Calculated properties

We ran HSE06 on the point defect Y_Al in w-AlN (charge +1, spin 1/2, about Cs symmetry, nucleus: N with 3 Al at 1.85 to 1.88 Å and 1 Y at 2.14 Å, 3.68 Å from the atom with the most spin, mean of 2 alike) and found that its isotropic ¹⁴N hyperfine coupling a is 0.56 MHz, its axial ¹⁴N hyperfine coupling b (A∥ = a + 2b) is 1.23 MHz, its quadrupole coupling eQVzz/h of ¹⁴N is -1.01 MHz, its field-gradient asymmetry η is 0.05, its net spin on the atom (in its Voronoi cell) is 0.023 electrons and its net p spin on the atom (in its PAW sphere) is 0.017 electrons.
We ran r2SCAN on HSE06 geometries on the Hᵢ-O_N associate in hexagonal BN (at the measured lattice, charge +1, spin 1/2, about Cs symmetry, nucleus: N with 3 B at 1.46 Å, 1.81 Å from the atom with the most spin) (remark: in a test radical the isotropic part was over 25% off the all-electron value) and found that its isotropic ¹⁴N hyperfine coupling a is 25.7 MHz and its axial ¹⁴N hyperfine coupling b (A∥ = a + 2b) is 9.54 MHz.